DFT results

When VP$_2$S$_6$ (No. 1) is calculated with r²SCAN+rVV10, the shortest P–S bond length is 2.01 Å and the shortest V–S bond length is 2.34 Å.
We ran r²SCAN+rVV10 on TlGaSe$_2$ (No. 140) and found that its shortest Ga–Se bond length is 2.43 Å and its nearest-neighbour Tl–Tl distance is 3.21 Å.